Computed values

the study of adsorption in HSE06 (starting from r2SCAN+rVV10's structures) run on (011)-oriented SrAl2Te2Se2 surface (Cccm) finished: oxygen adsorption energy calculated with the HSE06 hybrid functional = 0.73 eV, sulfur adsorption energy calculated with the HSE06 hybrid functional = 0.21 eV, HSE06 adsorption energy of O relative to that of S = 0.52 eV
r2SCAN meta-GGA run on (11-2)-oriented Mn13Fe2 surface (P-1) finished: surface energy σ = 1.82 J/m2
G0W0@r2SCAN (with r2SCAN's spin-orbit coupling added) run on Sn2O3 (P21/c) finished: calculated direct bandgap Eg,dir (G0W0 with SOC) = 3.25 eV, smallest vertical gap minus band gap by single-shot GW including spin-orbit effects = 0.02 eV
r2SCAN meta-GGA run on (201)-oriented melilite-type Ba2CoSi2O7 surface (remark: perhaps lowered by a distortion) finished: surface energy σ = 0.86 J/m2
r2SCAN meta-GGA run on GdNiZn (P-62m) (remark: the magnetic order is undecided) finished: maximum local moment m_max = 7.09 Bohr magnetons, magnetization = 0.00 T, magnitude of the spin polarization at the Fermi level = 0.00 %, energy by which FM order is favored over the best competing order = -3 meV per magnetic atom
r2SCAN meta-GGA run on (111)-oriented Zr3WN6 surface (Ia-3) finished: ionisation energy = 5.34 eV
r2SCAN meta-GGA run on NaDyW2O8 (I-4), (112) surface finished: surface energy σ = 0.67 J/m2
r2SCAN meta-GGA run on (20-1)-oriented Sc5Se2 surface (C2/c) finished: surface energy σ = 1.10 J/m2